Calculations on InScO3 in R3c with MACE-MPA-0 (machine-learned potential) yield a lowest Γ-point phonon frequency excluding acoustic modes (imaginary reported as negative) of 135.2 1/cm.